Simulation summary

Calculations on orthorhombic F8PdPt (space group Imm2) with rSCAN (remark: doubtful: it includes the strain energy of another functional's geometry) yield an alloy formation enthalpy from the I41md parent compounds PdF4 and PtF4 of -6.440 meV per atom.